With r2SCAN, we obtain for orthorhombic Y2HfN3 [Immm] a photon-energy span of the optically clear window above the lowest-lying plasmon mode of 0.76 eV, a width of the spectral range with hyperbolic behavior of 0.00 eV, a C*_ab of 63, a L* of 42, a red–green coordinate a* of 63 and a CIE 1976 colour parameter b* of -3.